DFT results

Within DFT (LDA), Lu-doped, O-deficient tetragonal Hf₀.₅Zr₀.₅O₂ (P42/nmc) with Lu on 6.25% of cation sites and compensating vacancies on 1.56% of O sites (epitaxially strained to the (111) plane of the polar phase at -2% biaxial strain, in its own lowest-energy orientation, single Hf₁₅Zr₁₅Lu₂O₆₃ SQS) (remark: the same calculation in r2SCAN+rVV10 missed its lab check) is found to have a mean static dielectric constant at fixed strain of 34.5, a static permittivity normal to the film at fixed strain, with its fourfold axis at about 55° to the film's normal of 41.3, a lowest principal clamped static permittivity ε^S of 21.4, an intermediate principal static dielectric constant at constant strain of 32.9 and a largest principal low-frequency dielectric constant, clamped (fixed strain) of 49.2. The reaction C5H13O2Si* + H2 → C5H14O2Si + H* at a full inhibitor layer of trimethoxy(propyl)silane (bound by Si(nPr)(OMe)3 + H* → SiC5H13O2* + CH4O; 2.5 per nm²) on amorphous HfO₂ surface with an OH density of 6.7 nm⁻² (at a gas pressure of 10 Pa, in a 1.19 nm² simulation cell) was studied in transition-state theory on HSE06-D3(BJ)//r2SCAN+rVV10 (remark: r2SCAN+rVV10 missed its lab check on layers' densities and losses; a higher saddle may lie on the way; one patch of a glass that a learned potential made; the reference surface relaxed to a lower form), where its Ea(from adsorbed state, 250 °C) in the Arrhenius rate law equals 1.92 eV, its log10 of the rate constant from the adsorbed state in s⁻¹ at 250 °C equals -10.2, its log10 of the back-reaction rate constant in s⁻¹ at 250 °C equals 10.4 and its lg of the reactive collision probability at the surface at 250 °C equals -22.1. Within transition-state theory on r2SCAN+rVV10, the reaction Hf(NMe2)4 → C8H23HfN4* + H* (by C-H scission; Hf(NMe2)4 = tetrakis(dimethylamido)hafnium) at a full inhibitor layer of bis(dimethylamino)dimethylsilane (bound by SiMe2(NMe2)2 → SiC4H12N* + C2H6N*; 1.3 per nm²), less one molecule per cell, on clean (110) surface of tungsten (at a gas pressure of 10 Pa, in a 1.48 nm² simulation cell) (remark: not checked against measurements; with estimated vibrations) is found to have an Ea(from adsorbed state, 250 °C) in the Arrhenius rate law of 0.38 eV, a log10 of the pre-exponential factor for the reaction from the adsorbed state in s⁻¹ at 250 °C of 13.1, a log10 of the rate constant from the adsorbed state in s⁻¹ at 250 °C of 9.5, a log10 of the back-reaction rate constant in s⁻¹ at 250 °C of 4.2 and a lg of the reactive collision probability at the surface at 250 °C of 0.0. a freestanding (110)-oriented rutile GeO₂ (P42/mnm) film 4 cation layers thick (2 by 1 cell, each surface having taken up 5 H₂O for every 36 Å²) was studied in r2SCAN on r2SCAN+rVV10 geometries (remark: not checked against measurements), where its energy above the bulk rutile polymorph (P42/mnm) plus free H₂O at 0 K equals -259.7 meV per cation. Within optB88-vdW//rev-vdW-DF2, the reaction CCCHCHCC* → CHCHCC* + C2* on Si/Ti-terminated C54-TiSi2(131) (axes a < b < c) (remark: the same calculation in rev-vdW-DF2 missed its lab check; the saddle has no imaginary mode on a rigid slab; a much lower path may exist; the saddle is mainly another motion than the bond's breaking) is found to have a transition-state energy relative to the adsorbed reactant of 1.69 eV. Within ωB97M-V/SMD//B3LYP-D4 with no outer waters, the C₅H₆N⁺ cation in water (singlet; ligand, in any protonation state: pyridine) is found to have an IAO-derived charge q on the most negatively charged ligating atom of -0.25 e and an intrinsic atomic orbital (IAO) charge of the most positive hydrogen of 0.392 e. the reaction CH2C(O)O* + O* → CHC(O)O* + OH* on Ir(211) was studied in r2SCAN+rVV10//rev-vdW-DF2 (remark: the same calculation in rev-vdW-DF2 missed its lab check), where its ΔE‡ from the separately adsorbed reactants equals 1.84 eV. Within HSE06+D3(BJ)//r2SCAN+rVV10, Rh_2/ML-MoSe₂ (ML = monolayer) (no reaction with the surface) (remark: the same calculation in r2SCAN+rVV10 missed its lab check; rests on an intact structure that is metastable against reacting with the surface) is found to have an energy of the heaped or upright form less the flat-lying form of 1.34 eV. Within detailed balance with unit sticking on r2SCAN+rVV10//rev-vdW-DF2, AlH₂(N(CH₃)₂) adsorbed on Al/Co-terminated CoAl(110) (remark: the same calculation in rev-vdW-DF2 missed its lab check on binding energies; the slab's lower magnetic state isn't used) is found to have a log10 of the thermal desorption rate constant k_des in s⁻¹ at 200 °C of -26.7, a log10 of the thermal desorption rate constant k_des in s⁻¹ at 300 °C of -19.3 and a log10 of the thermal desorption rate constant k_des in s⁻¹ at 400 °C of -14.1. A surface O atom (bonded to 2 Zr, and to Hf of the adsorbate; 0.1 Å below the adsorbate-free surface's top heavy atom; one of 2 alike) beside the adsorbed product of the step HfCl3* → HfCl2* + Cl* (earlier: HfCl4 dissociates at its bond to Cl) on clean (-111) face of ZrO₂ in the monoclinic phase (surface coverage 0.75 nm⁻²) was studied in PBEsol ΔSCF on r2SCAN+rVV10 geometries (remark: its lab check passed, but had no case like this; the product may have lower forms), where its O 1s binding energy (referenced to the vacuum level of the adsorbate-free surface, calibrated to one measured line) equals 535.50 eV and its O 1s core-level shift with respect to the substrate line equals 0.16 eV. Within DFT-r2SCAN, interstitial H (charge -1) in a-Ga-Zn-O (cation ratio Ga:Zn = 2:1) (remark: not checked against measurements; a learned potential made the glass; without the cell's charged background, about 0.2 eV higher per unit of positive charge; with the core hole its sign may differ; most sites include a lasting rearrangement of the glass; most sites probably have a lower form) is found to have an initial-state O 1s ⟨EB(with defect) − EB(without defect)⟩ over the same O atoms within 4 Å of the defect (average of 6 sites) of -0.04 eV, an initial-state O 1s binding energy shift (averaged over O atoms within 4 Å of the defect, relative to the same atoms in the defect-free structure, minimum of 6 sites) of -0.20 eV and a highest of 6 per-site averages of the initial-state O 1s XPS binding energy shift for oxygen within 4 Å of the defect, with respect to the same atoms in its absence of 0.15 eV. Within LAK + Boltzmann transport with a constant mean free path, half-Heusler MgAuSn (crystal structure from r2SCAN) (remark: the same calculation in r2SCAN missed its lab check) is found to have a single-band carrier concentration at 295 K from the absolute value of the mean RH of 2.77 ×10²² cm⁻³ and a Hall mobility μH at 295 K per nanometer of mean free path of 1.89 cm²/Vs. the gas-phase reaction SbO₂⁻ → SbO + O⁻ was studied in ωB97M-V//ωB97X-D3(BJ) (remark: not checked against measurements), where its 0 K dissociation energy equals 5.02 eV. The reaction [C5H9O2]* + Mo(CO)6 → [C5H9O2]Mo(CO)5* + CO at a full inhibitor layer of pivalic acid (bound by tBuCOOH + OH* → C5H9O2* + H2O; 3.6 per nm²), less one molecule per cell, on amorphous Al₂O₃ surface with an OH density of 7.2 nm⁻² (at a gas pressure of 10 Pa, in a 1.11 nm² simulation cell) was studied in transition-state theory on r2SCAN+rVV10 (remark: not checked against measurements; one patch of a glass that a learned potential made; the slab has a lower form; with estimated vibrations), where its Ea(from adsorbed state, 250 °C) in the Arrhenius rate law equals 1.67 eV, its log10 of the pre-exponential factor for the reaction from the adsorbed state in s⁻¹ at 250 °C equals 12.3, its log10 of the rate constant from the adsorbed state in s⁻¹ at 250 °C equals -3.8, its log10 of the back-reaction rate constant in s⁻¹ at 250 °C equals 7.8, its Ea for desorption of the gaseous product (Arrhenius, 250 °C) equals 0.31 eV and its log10 of the prefactor of desorption of the gaseous product in s⁻¹ at 250 °C equals 15.7. Within rev-vdW-DF2//r2SCAN+rVV10, the reaction B2H6(g) → BH3* + BH3(g) (dissociative adsorption) at the two atoms of one dimer (bare Ge and bare Ge) on otherwise Cl-saturated Ge(001)(2×1) (2.56 nm² slab cell) (remark: r2SCAN+rVV10 missed its lab check on barriers; the products lie above the transition state; the saddle covers only part of the step) is found to have an activation energy from the adsorbed state of 0.95 eV, an ETS − E(separated reactants) of 0.45 eV and a maximum uphill energy along the full pathway through desorption, from any state to any later one of 1.41 eV. A zinc interstitial (Znᵢ) in c-In₂O₃ (+2 charge state, 1 × 10²⁰ defects per cm³, excluding phonon scattering by free carriers) was studied in r2SCAN + T-matrix and Boltzmann transport (remark: this method missed its lab check on dopants that give free carriers; the defect's scattering is probably a little low), where its phonon thermal conductivity degradation (T = 300 K) equals 34 % and its excess thermal resistivity at room temperature equals 38 m K/kW.